dimerized Ge(100)-(2×1) slab with one Ge–SH and one Ge–H bond per dimer (all Ge–SH on the same side of the row), band of the S-H stretch of weakly hydrogen-bonded SH bonded to Ge (the lower in wavenumber of 2 such; one mode per cell) at the reacting site after the step S-H* + Hf(NMe2)4 → S-Hf(NMe2)3* + HNMe2, A_cell = 1.3 nm² | r2SCAN+rVV10 (remark: the product may have lower forms) | average length of the bonds undergoing the stretching vibration 1.356 Å | longitudinal interatomic force constant (Cartesian IFC) of the bond 22.6 eV/Å² | H-bond contact distance between H and S 2.56 Å
p(2×2) buckled-dimer reconstruction of clean Si(100), band of the C-C stretch of CH3 bonded to C (mixed with the rock of CH3 bonded to C; the highest in wavenumber of 3 such; 3 modes per cell) at the reacting site after the step Hf(NEtMe)4 → Hf(NEtMe)3* + NEtMe*, A_cell = 1.2 nm² | r2SCAN+rVV10 (remark: not checked against measurements; the product may have lower forms) | infrared band strength per cell for out-of-plane polarisation 7.4 km/mol
reaction of RhCl3F3 with HCl to form RhCl4F2 and HF in the gas phase | PW6B95-D3(BJ)//ωB97X-D3(BJ) (remark: the same calculation in ωB97M-V missed its lab check on activation energies; a ground state's spin is unsure; a species has a lower, rearranged form) | enthalpy of activation at 298 K relative to the separated reactants on the quartet path -20.2 kJ/mol
Si on C's site near the interface of Al2O3 on 4H-SiC(0001), 0.5 Å into the 4H-SiC from interface 2, the C face, (000-1), of 4H-SiC against Al2O3, at a site bonded to 1 O + 3 Si | TASK (remark: one site in one model; not converged with the cell's size; the same calculation in HSE06 missed its lab check) | effective correlation energy U_eff at charge state +1 0.41 eV